- C at the Σ3 (111) symmetric tilt boundary about [1-10] in bcc Mo, 1.45 solute atoms per nm²: DFT (PBEsol) (remark: the same calculation in r2SCAN missed its lab check) segregation energy from its most stable site in bulk Mo (negative if bound) (most stable site) -2.40 eV
- O diffusion along the coincidence interface of Mo(110) with Ti-terminated TiN(111), matched at 14:13 surface cells, rotated by 0.8°, TiN strained by 0.2% and -2.7%: DFT (PBEsol) (remark: the same calculation in r2SCAN missed its lab check; an idealized interface) segregation energy from its most stable site in bulk Mo (negative if bound) -3.21 eV